With r2SCAN+rVV10, we obtain for the band of the antisymmetric deformation of CH3 bonded to O (6 modes per cell) at the reacting site after the step O-H* + Si(nPr)(OMe)3 → O-Si(OMe)3* + C3H8 on amorphous SiO2 surface model (OH coverage = 4.1 nm⁻²) (1.5 nm² cell) (remark: such values missed their lab check in r2SCAN+rVV10; one small patch, and a learned potential made the glass; the product may have lower forms) a harmonic vibrational frequency (intensity-weighted average) of 1489 cm^-1 and a harmonic frequency with H replaced by D of 1074 cm^-1.
With DFT-LDA, we obtain for perovskite BaTiO3 with 2 N substituting for O and 1 O vacancy per 8 formula units (lowest arrangement found, stress-free, space group P1, pseudocubic axes a ≤ b ≤ c) (remark: not checked against measurements; the cell is polar, so this may be a frozen ferroelectric's response; includes local shifts around the defects) an ionic polarization calculated from formal charges of 14.3 μC/cm².
Calculations on Ni on Zr's site in monoclinic ZrO2 (P21/c) (net spin 2 μB at charge -2 and 1 μB at charge -3) with r2SCAN meta-GGA (remark: one charge would lose its carrier to a band; such values missed their lab check) yield a Franck–Condon energy EFC in final charge state -2, from the ground-state geometry of initial charge state -3 of 1.51 eV.
With harmonic transition-state theory on optB88-vdW//rev-vdW-DF2, we obtain for AlH(CH3)2* dissociation to AlH(CH3)* and CH3* on Al–Ir-terminated IrAl(110) with an adlayer of 3.9 Al atoms nm⁻² (1.02 nm² cell) (remark: the same calculation in rev-vdW-DF2 missed its lab check on clean surfaces' barriers; an adsorbed state may be short-lived; the saddle is mainly another motion than the bond's breaking) a log10 of the reverse reaction rate per site in s⁻¹ at unit coverages and 300 °C of -3.7.
With r2SCAN-D4//ωB97X-D3(BJ), we obtain for the Al(CH2)(CH3)2 + CHF3 abstraction channel of the gas-phase Al(CH3)3 + CF3 reaction (remark: the same calculation in ωB97M-V missed its lab check on activation energies) an activation enthalpy at 298 K relative to the separated reactants on the doublet surface of 12.8 kJ/mol.
Calculations on Ru(C6H6)(chd) adsorbed on Ru(10-15) precovered with 5.9 O per nm² (1.69 nm² cell, chd: 1,3-cyclohexadiene) with r2SCAN+rVV10//rev-vdW-DF2 (remark: the same calculation in rev-vdW-DF2 missed its lab check on clean surfaces; the layer rearranges into a higher form than its reference, and a lower one may exist; an adsorbate's ring lies on the surface, and has nearly left its metal; the search may have missed a lower arrangement of the layer) yield an adsorption energy E_ads (negative = bound) of -3.65 eV.
Calculations on the oxidation of the SiGe model compound Ge(GeH3)(SiH3)2–H at the Ge–H bond with HO2⁻ in aqueous solution (3 further explicit waters, etchant at 1 mol/L, one-step oxidation) with PBE0-D3(BJ)/SMD//B3LYP-D4 (remark: this method missed its lab check) yield a Gibbs free energy of association of the separated reactants into the reactant complex at 25 °C of 17.5 kJ/mol, a ΔG‡ relative to separated reactants (Ge-O and H-O forming, Ge-H and O-O breaking, 25 °C) of 104.4 kJ/mol and a ΔG of the product complex vs. separated reactants (25 °C) of -330.1 kJ/mol.
With PW6B95-D3(BJ)//ωB97X-D3(BJ), we obtain for the Nb(CH3)3Cl + CH3Cl abstraction channel of the gas-phase Nb(CH3)3Cl2 + CH3 reaction (remark: the same calculation in ωB97M-V missed its lab check on activation energies) an activation enthalpy at 298 K relative to the separated reactants on the doublet surface of 47.5 kJ/mol.
Calculations on an O atom (of a hydroxyl; neighbours Ga at 1.92 Å (which has 5 O), Zn at 2.09 Å (4 O), Zn at 2.13 Å (4 O); H at 0.979 Å; 0.98 Å from the defect) at interstitial H (charge +1; as a hydroxyl; nearest metals Zn at 2.4 Å, Zn at 2.4 Å, Zn at 2.4 Å, Ga at 2.4 Å and In at 2.7 Å) in InGaZnO4 in a low-density amorphous state at 5.53 g/cm³ (1 eV broadening, energy scale calibrated to ZnO's measured peak) with r2SCAN with a full core hole (remark: not checked against measurements; a learned potential made the glass) yield a peak absorption cross section at the oxygen K edge (1st peak out of 2) of 1.54 Mb and an O K-edge XAS peak cross-section (peak 2 of 2) of 1.43 Mb.
With rev-vdW-DF2//r2SCAN+rVV10, we obtain for the reaction SiH2Cl2(g) + NH2* → NH(SiH2Cl)* + HCl(g) (exchange with a surface group; the two bonds swap partners) at a surface In atom on InN(0001) with H background coverage around the reaction site (H on three top atoms in four, a neighbouring In bears H, 1.30 nm² cell) (remark: not checked against measurements; a higher saddle may lie on the way; the saddle may be that of another motion; the surface rearranged as it relaxed) a ΔE‡ (from an intermediate) of 1.86 eV, a transition-state energy relative to the separated reactants of -0.01 eV, a reverse barrier from an intermediate of 1.82 eV and an overall activation energy, largest rise from any state to a later one, with desorption included of 1.96 eV.
With HSE06 on r2SCAN geometries, we obtain for an In atom (bonded to 4 O and 2 H; to 5 O without the defect; 1.85 Å from the defect) at an O vacancy holding two H (charge 0; as two H on metals; the missing O was bonded to 3 In and 1 Zn; nearest metals In at 2.0 Å, In at 2.1 Å, In at 2.4 Å, Zn at 2.7 Å and In at 3.3 Å) in a-In-Zn-O (cation ratio In:Zn = 2:1) (remark: such values missed their lab check, which had only other elements; a learned potential made the glass) a QCC C_Q for In-115 of 109 MHz.
With RPBE//rev-vdW-DF2, we obtain for CH2CCHNH adsorbed on Al/Cu-terminated θ-CuAl2 (101) slab (remark: the same calculation in rev-vdW-DF2 missed its lab check) a formation energy referenced to gas-phase CH4, NH3 and H2 of 4.33 eV.
With PBEsol ΔSCF on HSE06 geometries, we obtain for an O atom (bonded to 4 Hf at 2.11 to 2.36 Å; 2.3 Å from the defect's centre; 5.2 Å into the monoclinic HfO2 from the interface) at an O vacancy (charge +1; spin moment 1 μB; 5.9 Å into the monoclinic HfO2 from the interface) in a stack of monoclinic HfO2(001) film on an amorphous SiO2 substrate (remark: atoms' shifts narrowly missed their lab check; one small model of the interface) an initial-state component of the O 1s CLS vs. the same atom in the defect-free cell of 0.53 eV and an O 1s chemical shift due to final-state effects, relative to the same atom in the defect-free system of -0.10 eV.
With optB88-vdW//rev-vdW-DF2, we obtain for the reaction Ir(cod)(Cp)* → Ir(cod)* + (Cp)* on Ir(211) (cod: 1,5-cyclooctadiene) (remark: the same calculation in rev-vdW-DF2 missed its lab check; the path may rise further; only an estimate, as no saddle converged) an apparent activation barrier, referenced to the gas-phase reactant of -2.63 eV.
Calculations on a missing O atom neighboring Zr substituting for Ga in β-Ga2O3 (C2/m) (on the Ga site with 6 O neighbours at a mean 2.00 Å and the O site with 4 Ga neighbours at a mean 2.01 Å, net spin 1 μB at charge +2 and 0 μB at charge +1, in a metastable form at charge +2 and +1) with HSE06 hybrid DFT (remark: one charge is never the lowest (negative U); the pair isn't bound at some charges) yield an offset ΔQ of the potential energy curve minima for charge states +2 and +1 of 3.55 amu^½ Å and a peak atomic displacement for the +2/+1 charge-state pair of 0.32 Å.
With harmonic transition-state theory on RPBE//rev-vdW-DF2, we obtain for the reaction ScCp3* → Sc(cyclo[CCHCHCHCH])Cp2* + H* on Sc/Si-terminated ScSi(010) (axes c < a < b) a log10 of the reactive sticking coefficient at 300 °C of -8.0.